compound  symmetry  case  theory  formation enthalpy [eV atom⁻¹]
MgRu2O6  P42/mnm  -  DFT (r2SCAN)  -1.53
monoclinic Co₂Mo₂Si₂Zr₃  P2₁/m  -  DFT (r2SCAN)  -0.45
orthorhombic O₇Ru₂Zr  Pnna  -  r2SCAN+rVV10  -1.82
cubic Co₁₁Ni₂Pd₃  Pm3̄m  -  DFT (r2SCAN)  0.12
tetragonal AsGe₃Ru₈ScTi₂V  P4/mmm  -  DFT (r2SCAN)  -0.63
orthorhombic AsGeRh  Pmn2₁  non-spin-polarized  DFT (r2SCAN)  -0.43
orthorhombic Bi₂CdHfS₆  Pbcn  non-spin-polarized  r2SCAN+rVV10  -0.87
BiRh3S6  P2/c  -  r2SCAN+rVV10  -0.53